formula & system & theory & remark & energy of the transition state less that on the clean surface, both relative to the gas [eV] \\
\hline
reaction Mo(C6H6)2* + O* → Mo(cyclo[CCHCHCHCHCH])(C6H6)* + OH* on Mo(321) precovered with 10.8 O per nm² & 1.67 nm² cell & rev-vdW-DF2 & this method missed its lab check on clean surfaces' barriers; the barrier may be too high, as the path starts above the reactants' lowest state; it binds differently on the clean surface; the clean surface's cell may differ in width & 5.36 \\
surface reaction IrF6_ads → IrF5_ads + F_ads on Ir(111) with 15.5 × 10¹⁴ cm⁻² of preadsorbed Zn & 1.03 nm² cell & rev-vdW-DF2 & this method missed its lab check on clean surfaces' barriers; it binds differently on the clean surface & -1.25 \\
the reaction Ni(EtCp)2* → Ni(EtCp)* + (EtCp)* on Al/Ni-terminated NiAl(110) precovered with 12.2 Al per nm² & 1.64 nm² cell & RPBE//rev-vdW-DF2 & DFT didn't follow the whole path; it binds differently on the clean surface; the clean surface's value is doubtful & -0.45 \\
Si3H8(a) → SiH3SiH2(a) + SiH3(a) on Si-terminated NbSi2(10-12) with 7.8 adsorbed CH3O per nm² & 1.53 nm² cell & rev-vdW-DF2 & this method missed its lab check on clean surfaces' barriers; the surface itself rearranges; only an estimate, as no saddle converged; it binds differently on the clean surface; the clean surface's value is doubtful & 3.80 \\